Calculated properties

MoI* → Mo* + I* on Si-precovered Mo(110) (14.3 Si/nm²) (supercell area of 1.12 nm²) was studied in r2SCAN+rVV10//rev-vdW-DF2 (remark: the same calculation in rev-vdW-DF2 missed its lab check on clean surfaces' barriers; the surface itself rearranges; the layer rearranges into a higher form than its reference, and a lower one may exist), where its reverse activation barrier from the separately adsorbed products equals 0.00 eV and its energy of the transition state less that on the clean surface, both relative to the gas equals 0.10 eV.